Calculated properties

compound & space group & case & functional & remark & result \\
\hline
the reaction Hf(cyclo[CCHCHCHCH])Cl* → HfCl* + cyclo[CCHCHCHCH]* on Hf/N-terminated HfN(100) & - & - & harmonic transition-state theory on optB88-vdW//rev-vdW-DF2 & the same calculation in rev-vdW-DF2 missed its lab check on barriers; the saddle is mainly another motion than the bond's breaking & log10 of the forward rate constant in s⁻¹ (200 °C) -9.3; log10 of the forward rate constant in s⁻¹ (300 °C) -5.3; log10 of the forward rate constant in s⁻¹ (400 °C) -2.6; log10 of the backward rate constant in s⁻¹ (300 °C, per site at unit coverages) 9.1 \\
otherwise H-covered Si(110) & - & band of the Si-H stretch of SiH bonded to three Si (2 modes per cell) beside the reacting site before the step Ge2H6(g) → GeH3* + GeH3* (at two bonded surface atoms (bare Si and bare Ge)), 1.3 nm² cell & PBEsol & - & mean length of the stretching bonds 1.509 Å \\
reactant complex of the gas-phase protolysis TaH3Cp2 + HI → TaH3CpI + CpH & - & singlet state & PBE0-D3(BJ)//ωB97X-D3(BJ) & not checked against measurements & enthalpy at 298 K relative to the separated reactants -35.7 kJ/mol \\
the reaction Rh(CH2CHCH2)(CO)2* → Rh(CO)2* + CH2CHCH2* on Rh(111) precovered with 6.0 NH per nm² & - & 1.01 nm² cell & r2SCAN+rVV10//rev-vdW-DF2 & the same calculation in rev-vdW-DF2 missed its lab check on clean surfaces' barriers; the barrier may be too high, as the path starts above the reactants' lowest state; the layer rearranges into a higher form than its reference, and a lower one may exist; DFT didn't follow the whole path; the slab's lower magnetic state isn't used & energy of the transition state relative to the gas-phase reactant -1.62 eV; energy of the transition state less that on the clean surface, both relative to the gas 1.66 eV \\
cubic yttrium oxide & Ia-3 & Hf(Y) defect, on Y bonded to 6 O at 2.28 Å on average, magnetization 1 μB per cell at charge 0 and 0 μB per cell at charge -1, not the lowest-energy form at charge 0 & r²SCAN & the host also self-traps holes; such values missed their lab check & emission width at 0 K (hole capture at charge -1) 0.46 eV \\
reaction WOCl4(g) + 3 SiH3N(CH3)2(g) → WSi2(s) + SiCl4(g) + 2 CH3NCH2(g) + HCN(g) + CO(g) + 8 H2(g) & - & - & r2SCAN+rVV10//rev-vdW-DF2 & this method missed its lab check, putting depositions too far uphill & electronic reaction energy 4.61 eV; reaction free energy with each gas at 1 bar (200 °C) -1.77 eV; reaction free energy with each gas at 1 bar (300 °C) -2.86 eV; reaction free energy with each gas at 1 bar (400 °C) -3.96 eV \\
the reaction CH3CH(CH3)OH* → CH3CH(CH2)OH* + H* on Ru(0001) precovered with 0.6 cymene per nm² & - & 1.59 nm² cell, cymene: p-cymene & harmonic transition-state theory on rev-vdW-DF2 & this method missed its lab check on clean surfaces' barriers; may be too fast, as any rise to the separated fragments isn't counted & log10 of the forward rate constant in s⁻¹ (200 °C) 6.2; log10 of the forward rate constant in s⁻¹ (300 °C) 7.3; log10 of the forward rate constant in s⁻¹ (400 °C) 8.0 \\
amorphous indium-zinc oxide (1:5 In:Zn) & - & O atom (bonded to 1 In and 2 Zn; to 1 In and 3 Zn without the defect; 3.52 Å from the defect) at an O vacancy (charge +2; the missing O was bonded to 1 In and 3 Zn; nearest metals Zn at 2.2 Å, In at 2.3 Å, Zn at 2.3 Å, Zn at 2.5 Å and Zn at 3.3 Å) & r²SCAN & not checked against measurements; a learned potential made the glass; without the cell's charged background, about 0.2 eV higher per unit of positive charge; with the core hole its sign may differ & initial-state O 1s binding-energy shift (relative to its element's mean in the defect-free film) -0.75 eV; initial-state O 1s binding-energy shift (relative to the same atom without the defect) -0.41 eV \\